V2GaSi (P6_3/mmc) was studied in PBEsol, where its lowest optical-branch frequency at the BZ center (negative for an imaginary mode) equals 110.8 cm^-1.
Within PET-OMAD-S (machine-learned potential), Ni2Ge (P6_3/mmc) (+1.6% uniaxial strain along [11-20]) is found to have an average volume per atom of 11.5 A^3/atom.
Within r2SCAN, MnAgGa2Te4 (I-42m) is found to have an E_f of -0.33 eV atom⁻¹.
Within PBEsol, TiRuIr2 (P4/mmm) is found to have an E_f of -0.57 eV atom⁻¹.
SnSeO (P3_1) was studied in PBEsol, where its c13 equals 14.27 GPa, its c33 equals 45.75 GPa, its c44 equals 14.10 GPa, its ν_VRH equals 0.292, its longitudinal sound velocity v_l (polycrystalline) equals 2.625 km s⁻¹ and its polycrystalline transverse sound velocity equals 1.422 km s⁻¹.
Measurements on AgAlS2 (chalcopyrite, I-42d) find a density of 3.94 g/cm³. AgAlS2 (Aem2) was studied in PBEsol, where its density ρ equals 3.963 g/cm^3, its nearest-neighbor distance averaged over all atoms equals 2.288 Å, its lattice parameter a equals 7.919 Å, its b equals 7.794 Å and its unit-cell parameter c equals 10.80 Å.
Within MACE-MPA-0 (machine-learned potential), Nb4CrMoB4 (P4/m) is found to have an E_f of -0.65 eV atom⁻¹.
Within HSE06+D3, Cu3Al2GaSe6 (C2) is found to have a calculated energy gap of 1.62 eV.